Calculated properties

HSE06 run on ordered GeSe0.25S0.75 (P-1, No. 2), As_Ge, chemically ordered alloy, 2i lattice site, coordination shell of 2 S and 1 Se with mean radius 2.47 Å (remark: this method missed its lab check) finished: (+/-) level relative to the valence band maximum = 1.05 eV, (+/-) level's depth below the conduction band minimum = 0.58 eV
HSE06 run on beta-Ga2O3 (C2/m), Na on Ga's site, on the Ga site with 6 O neighbours at a mean 2.00 Å, net spin 2 μB at charge +2 and 1 μB at charge +1 (remark: such energies were too low in their lab check) finished: E_em^vert (e⁻ capture, initial q = +2) = 2.48 eV
r²SCAN+rVV10 run on amorphous SiO2 with 4.1 OH/nm², band of the bend of OH bonded to Si (mixed with the motion of the slab's own bonds; Si-O stretch of OH bonded to Si; the 2nd highest in wavenumber of 3 such; one mode per cell) at the reacting site before the step O-H* + SiMe3(OEt) → O-SiMe2(OEt)* + CH4, cell covering 1.5 square nanometres (remark: not checked against measurements; one small patch, and a learned potential made the glass; less sure, as it couples to atoms that were held) finished: I_IR per cell (E ⊥ surface) = 62 km/mol
r²SCAN on HSE06 geometries run on rutile SnO2 (P42/mnm), N on O's site next to Zn on Sn's site, charge -2, spin 1/2, about C2v symmetry, nucleus: O with 2 Sn at 1.98 to 2.00 Å and 1 Zn at 2.14 Å, 2.95 Å from the atom with the most spin, mean of 4 alike (remark: in a test radical the isotropic part was over 25% off the all-electron value) finished: ¹⁷O Fermi contact term = -0.84 MHz, ¹⁷O anisotropic hfi parameter (A∥ − a)/2 = -1.55 MHz
LAK on r²SCAN geometries run on gallium zinc oxide (amorphous, 1 Ga per 1 Zn), Ga atom (neighbours O at 1.84, 1.89 and 1.89 Å; H at 1.60 Å; nearest metal Zn at 2.84 Å; 1.6 Å from the defect) at an O vacancy holding one H (charge 0; as H on metal; the missing O was bonded to 2 Ga and 2 Zn; nearest metals Ga at 1.7 Å, Ga at 1.9 Å, Zn at 2.2 Å, Zn at 2.4 Å and Zn at 3.5 Å) (remark: not checked against measurements; a learned potential made the glass; the isotropic part lacks core polarization; this form is never the stable one in HSE06) finished: Fermi contact term of the ⁶⁹Ga nucleus = 280 MHz, gallium-69 principal hyperfine value of least magnitude = 266 MHz, intermediate-magnitude principal value of the ⁶⁹Ga hyperfine tensor = 267 MHz, gallium-69 principal hyperfine parameter A of largest magnitude = 307 MHz
DD-PBE0 on HSE06 geometries run on IGZO (InGaZnO4) (P2/m, No. 10), W_In-V_Ga pair, Ga and Zn ordered in rows, charge -1, spin 1/2, on the In site with 6 O at a mean 2.19 Å, about C1 symmetry, nucleus: W with 6 O at 1.80 to 2.10 Å, part of the defect and with the most spin (remark: transition-metal guests' couplings missed their lab check; sensitive to the k-mesh; much of the isotropic part may be the PAW potential's error; the PAW potential made test molecules' isotropic parts too large; the orbital term is left out, and may be large; the isotropic part lacks core polarization) finished: isotropic hyperfine parameter a for ¹⁸³W = -144 MHz
r²SCAN on HSE06 geometries run on monoclinic zirconium dioxide (P21/c, No. 14), Si_Zr-Ti_Zr pair, charge -1, spin 1/2, about C1 symmetry, nucleus: O with 1 Ti at 2.12 Å and 3 Zr at 2.14 to 2.26 Å, 2.12 Å from the atom with the most spin (remark: in a test radical the isotropic part was over 25% off the all-electron value) finished: ¹⁷O Fermi contact term = 1.19 MHz, ¹⁷O anisotropic hfi parameter (A∥ − a)/2 = -2.46 MHz
r²SCAN-D4/SMD//B3LYP-D4 run on aqueous cleavage of the Si-N bond of Si(SiH3)3-NHSiH3 (a cluster model of silicon-rich nitride) by water, pure water, 3 explicit water molecules added, via the associative pathway (remark: this method missed its lab check; the change with temperature is unreliable; ωB97M-V's Si-N barriers are far below those from measured etch rates) finished: log10 of the per-bond transition state theory rate in s⁻¹ at 80 °C in pure H2O = -2.0, log10 of the per-bond transition state theory rate in s⁻¹ at 160 °C in pure H2O = -0.9
RPBE on r²SCAN geometries run on rhodium aluminide (RhAl) (Pm-3m, No. 221), Os solute, chemical-potential range limited by precipitation of the pure elements or by vacancies forming spontaneously, without other compounds as competing phases (remark: the same calculation in r2SCAN missed its lab check) finished: activation energy for Rh-vacancy-mediated diffusion at equilibrium under Rh-rich conditions, referenced to the most stable site = 5.88 eV, Al-rich equilibrium activation enthalpy of diffusion via V_Rh, with its most stable site as the zero of energy = 4.29 eV
r²SCAN-D4//ωB97X-D3(BJ) run on gas-phase Si2H6 activation by Pt(CH3)2(CO)2 through oxidative addition to yield Pt(SiH3)2(CH3)2(CO)2 (remark: the same calculation in ωB97M-V missed its lab check on activation energies) finished: activation enthalpy ΔH‡ at 298 K for the singlet pathway from isolated reactants = 82.6 kJ/mol
r²SCAN+rVV10 run on hydroxylated m-HfO2(-111) with 2.3 terminal and 2.3 bridging OH per nm², reaction O-H* + ZrI4 → O-ZrI3* + HI (first ligand exchange), calculated in a cell of 1.31 square nanometers finished: theoretical E_gap (thin slab, incl. surface states, before reaction) = 4.84 eV
r2SCAN run on amorphous multicomponent oxide with In, Ga and Zn cations in a mole ratio of 2:1:2, O atom (bonded to 1 In and 3 Zn at 1.92 to 2.13 Å), pristine, quenched model 5 (remark: such values missed their lab check; a learned potential made the glass) finished: ¹⁷O quadrupole coupling constant (C_Q) = -1.98 MHz, η (EFG) = 0.46
r2SCAN run on 2H-aluminum nitride, Sc_Al-N_i pair, q = -1, point group Cs finished: N–N bond length at the defect = 1.483 angstrom, total spin magnetic moment = 0 μB
DD-r²SCAN run on CaF2 (Fm-3m), Y on Ca's site, net spin 1 μB at charge 0 and 0 μB at charge -1, in a metastable form at charge -1 (remark: one charge is never the lowest (negative U); from an extrapolated curve; such barriers missed their lab check, and real ones can be far lower) finished: ΔE_b for e⁻ capture (Marcus), initial charge state 0 = 0.14 eV
r2SCAN run on 4H-SiC (P63mc), interstitial Ir, 4H polytype, charge +3 finished: mean Bader charge on the 3 C atoms in the lower-valued of 2 groups at 2.2 Å from the defect centre = -2.44 e, q_Bader(C) at 2.2 Å from the defect centre (mean of 3 atoms, higher-valued of 2 distinct sets there) = -2.35 e, average Bader charge of 3 Si atoms 2.2 Å from the defect center = 2.67 e, average Bader charge of 3 Si atoms 2.7 Å from the defect center = 2.73 e, average Bader charge of 3 Si atoms 3.6 Å from the defect center = 2.73 e
PBEsol run on Ga and La co-doped wurtzite AlN (4.17% and 4.17% of cation sites, respectively), zero external stress, single Al44Ga2La2N48 SQS cell, concerted ferroelectric switching via layered hexagonal geometry (remark: not checked against measurements) finished: energy barrier for polarization reversal = 233.6 meV per formula unit, relative energy of the reversed state (initial state = 0, dopants not redistributed) = 1.1 meV per formula unit, ferroelectric polarization P_s along c, half of the total reversal 2P_s = 130.3 μC/cm²
HSE06 on r²SCAN geometries run on gallium zinc oxide (amorphous, 2 Ga per 1 Zn), H atom (of a hydroxyl; nearest O at 1.008 and 1.65 Å; its O has Ga at 2.00 Å (which has 4 O), Zn at 2.01 Å (4 O), Ga at 2.19 Å (3 O)) at interstitial H (charge -1; as a hydroxyl; nearest metals Ga at 2.5 Å, Zn at 2.5 Å, Ga at 2.5 Å, Ga at 2.7 Å and Ga at 2.8 Å) (remark: such values missed their lab check, which had only other elements; a learned potential made the glass; metals trap two of the electrons) finished: ²H quadrupolar coupling constant (C_Q) = 0.176 MHz, η (EFG) = 0.09
HSE06 run on a Si vacancy near the interface of nitrided SiO2 on Si0.75Ge0.25(110) strained to Si, 8.5 Å into the Si0.75Ge0.25 from interface 1, at a site bonded to 3 Ge + 1 Si (remark: one site in one model; one charge is only metastable; this method missed its lab check) finished: optical (vertical) defect level for charge +2 → +1, referenced to the valence band edge of Si0.75Ge0.25 = -0.08 eV, reorganisation energy released in charge state +1 after vertical charge transition from +2 = 0.16 eV, optical (vertical) defect level for charge +1 → +2, referenced to the valence band edge of Si0.75Ge0.25 = -0.38 eV, reorganisation energy released in charge state +2 after vertical charge transition from +1 = 0.15 eV, mass-weighted atomic displacement on charge capture or emission, ΔQ (+2/+1) = 4.6 amu^½ Å
HSE06 (partly with r²SCAN force constants) + T-matrix and Boltzmann transport run on silicon-I, I_Si, defect charge +2, spin moment 1 μ_B, 1×10²⁰ defects per cm³, phonon-electron scattering not included (remark: the same calculation in r2SCAN missed its lab check on dopants that give free carriers; leaves out scattering by the defect's spin or reorientation; from a small supercell, whose images affect the defect strongly) finished: average inverse relaxation time for phonon-defect scattering at 1 THz (mass term only) = 0.39 ns⁻¹, average inverse relaxation time for phonon-defect scattering at 1.5 THz (mass term only) = 2.7 ns⁻¹, average inverse relaxation time for phonon-defect scattering at 2 THz (mass term only) = 16 ns⁻¹, average inverse relaxation time for phonon-defect scattering at 3 THz (mass term only) = 330 ns⁻¹, average inverse relaxation time for phonon-defect scattering at 4 THz (mass term only) = 87 ns⁻¹, average inverse relaxation time for phonon-defect scattering at 6 THz (mass term only) = 63 ns⁻¹
one-shot HSE06 on r²SCAN+rVV10 orbitals and geometries run on free-standing rutile (P42/mnm) TiO2(110) slab with 6 cation layers, 2×1 cell, bare, 1 Hf_Ti per 38 Å² cell, dopants in the middle layers (remark: not checked against measurements; the k-mesh can miss a band edge) finished: depth of the valence band maximum below the higher of the two surface vacuum levels = 8.41 eV, depth of the valence band maximum below the lower of the two surface vacuum levels = 8.19 eV
TASK run on extra O atom at an interstitial site near the amorphous La2O3/amorphous SiO2 interface, depth of 1.8 Å in amorphous La2O3 from interface 1, 4 La neighbor(s) in charge state +2, 4 La neighbor(s) in charge state -2 (remark: one site in one model; the defect moves or rebonds away from this site; not converged with the cell's size; its depth differs with its charge; the same calculation in HSE06 missed its lab check) finished: (+2/0) charge transition level above the a-La2O3 VBM = 0.60 eV
harmonic transition-state theory on rev-vdW-DF2 run on cyclo[C(CH2CH3)CH2CH2CH2CH]* → cyclo[C(CH2CH3)CH2CH2CHCH]* + H* on Co/Si-terminated CoSi2(110) (remark: this method missed its lab check on barriers) finished: log10 of the rate constant of the forward reaction in s⁻¹ at 200 °C = 6.3, log10 of the rate constant of the forward reaction in s⁻¹ at 300 °C = 7.5, log10 of the rate constant of the forward reaction in s⁻¹ at 400 °C = 8.3, common logarithm of the rate constant of the back reaction in s⁻¹ per site, at 300 °C and unit coverages = 9.4, log10 of the reactive sticking probability at 300 °C = -1.0
binary-encounter-Bethe (BEB) theory on Hartree-Fock orbitals with an ωB97M-V threshold run on gaseous LaCl2(OtBu), name: (tert-butoxo)dichlorolanthanum (remark: not checked against measurements) finished: total electron-impact ionization cross section Q_ion(70 eV) = 22.9 Å², total electron-impact ionization cross section Q_ion(100 eV) = 22.3 Å², total electron-impact ionization cross section Q_ion(200 eV) = 17.7 Å², total electron-impact ionization cross section Q_ion(500 eV) = 10.3 Å², total electron-impact ionization cross section Q_ion(1000 eV) = 6.26 Å²
r²SCAN+rVV10 run on GaN:Ca,Zr (8.33 and 8.33 cat%, respectively), layered hexagonal structure with the layers fixed flat, on a wurtzite-phase (0001) template at -2% epitaxial strain, single quasirandom Ga40Ca4Zr4N48 supercell (remark: not checked against measurements) finished: total energy relative to the wurtzite-structure film = 531.8 meV per formula unit